Simulation summary

HSE (33% exact exchange) defect energies in mass action run on SnS containing 10^19.11 Na atoms/cm³, grown at 390 °C and anion richness 1 (0 = anion-poor, 1 = anion-rich) finished: log10 of the p-type carrier density in 1/cm³ = 19.12, solute supersaturation Δμ = -0.0825 eV